Computed values

the gas-phase abstraction Sb(N(CH3)2)3 + O → Sb(CH3NCH2)(N(CH3)2)2 + OH by ωB97M-V//ωB97X-D3(BJ) → heat of reaction ΔH at 298 K -55.2 kJ mol⁻¹, Gibbs free energy of the products relative to the reactants at 100 °C and 1 bar -69.3 kJ mol⁻¹, Gibbs free energy of the products relative to the reactants at 200 °C and 1 bar -73.3 kJ mol⁻¹, Gibbs free energy of the products relative to the reactants at 300 °C and 1 bar -77.6 kJ mol⁻¹, Gibbs free energy of the products relative to the reactants at 400 °C and 1 bar -81.9 kJ mol⁻¹
the gas-phase protolysis GeClF3 + HF → GeF4 + HCl by r2SCAN-D4//ωB97X-D3(BJ) → heat of reaction ΔH at 298 K 5.0 kJ mol⁻¹
bimolecular gas-phase exchange Zr(CH₃)₃Cl + Al(CH₃)₃ → Zr(CH₃)₄ + Al(CH₃)₂Cl by PBE0-D3(BJ)//ωB97X-D3(BJ) (remark: not checked against measurements) → heat of reaction ΔH at 298 K 42.5 kJ mol⁻¹
gas-phase protolysis Ti(CH3)2Cp2 + N2H4 → Ti(NH2NH)(CH3)2Cp + CpH by PBE0-D3(BJ)//ωB97X-D3(BJ) (remark: the same calculation in ωB97M-V missed its lab check on transition metals' reaction enthalpies) → heat of reaction ΔH at 298 K 31.4 kJ mol⁻¹
gas-phase addition reaction of OsO₄ with CH₃OH giving OsO₃(CH₃O)(OH) by r2SCAN-D4//ωB97X-D3(BJ) (remark: not checked against measurements) → heat of reaction ΔH at 298 K 44.0 kJ mol⁻¹
vapor-phase conversion of RuCl₄ into RuHCl₅ via HCl oxidative addition by PW6B95-D3(BJ)//ωB97X-D3(BJ) (remark: the same calculation in ωB97M-V missed its lab check on transition metals' reaction enthalpies; a ground state's spin is unsure; spin-contaminated; a species has a lower, rearranged form) → heat of reaction ΔH at 298 K 187.0 kJ mol⁻¹
protolytic elimination of CH₃CHCH₂ from Pt(CH₂CHCH₂)₂ + CH₃SH to form Pt(CH₂CHCH₂)(CH₃S) in the gas phase by CCSD(T)//ωB97X-D3(BJ) (remark: the same calculation in ωB97M-V missed its lab check on transition metals' reaction enthalpies) → heat of reaction ΔH at 298 K -8.1 kJ mol⁻¹
protolytic elimination of CH₄ from Al(CH₃)(NH₂)Cl + NH₃ to form Al(NH₂)₂Cl in the gas phase by r2SCAN-D4//ωB97X-D3(BJ) → heat of reaction ΔH at 298 K -86.3 kJ mol⁻¹
bimolecular gas-phase exchange TiHCl₃ + BH₃ → TiH₂Cl₂ + BH₂Cl by PW6B95-D3(BJ)//ωB97X-D3(BJ) (remark: not checked against measurements) → heat of reaction ΔH at 298 K 96.0 kJ mol⁻¹
gas-phase silyl group transfer between WOF₄ and Si₂Cl₆ producing WO(SiCl₃)F₃ and SiCl₃F by r2SCAN-D4//ωB97X-D3(BJ) (remark: not checked against measurements) → heat of reaction ΔH at 298 K -2.1 kJ mol⁻¹
oxygen-transfer redox reaction RhCl(PF₃)₂(g) + N₂O(g) → RhOCl(PF₃)₂(g) + N₂(g) by r2SCAN-D4//ωB97X-D3(BJ) (remark: the same calculation in ωB97M-V missed its lab check on transition metals' reaction enthalpies; a species has a lower, rearranged form) → heat of reaction ΔH at 298 K -50.1 kJ mol⁻¹
the gas-phase ligand exchange TaHF4 + BH3 → TaH2F3 + BH2F by r2SCAN-D4//ωB97X-D3(BJ) (remark: not checked against measurements) → heat of reaction ΔH at 298 K 42.3 kJ mol⁻¹
protolytic elimination of CH₄ from B(CH₃)₃ + HBr to form BBr(CH₃)₂ in the gas phase by PW6B95-D3(BJ)//ωB97X-D3(BJ) → heat of reaction ΔH at 298 K -91.8 kJ mol⁻¹
the gas-phase oxidative addition PtCl2(CO) + SiHCl3 → PtH(SiCl3)Cl2(CO) by PBE0-D3(BJ)//ωB97X-D3(BJ) (remark: the same calculation in ωB97M-V missed its lab check on transition metals' reaction enthalpies; a species has a lower, rearranged form) → heat of reaction ΔH at 298 K -116.9 kJ mol⁻¹
homogeneous gas reaction RuCl₂(CO)₃ + SiCl₃ → RuCl(CO)₃ + SiCl₄ (abstraction route) by PW6B95-D3(BJ)//ωB97X-D3(BJ) (remark: the same calculation in ωB97M-V missed its lab check on transition metals' reaction enthalpies) → heat of reaction ΔH at 298 K -161.2 kJ mol⁻¹
gas-phase protolysis Ta((CH3)3CN)(N(CH3)2)3 + HI → Ta((CH3)3CN)(N(CH3)2)2I + HN(CH3)2 by PBE0-D3(BJ)//ωB97X-D3(BJ) (remark: the same calculation in ωB97M-V missed its lab check on transition metals' reaction enthalpies) → heat of reaction ΔH at 298 K -94.0 kJ mol⁻¹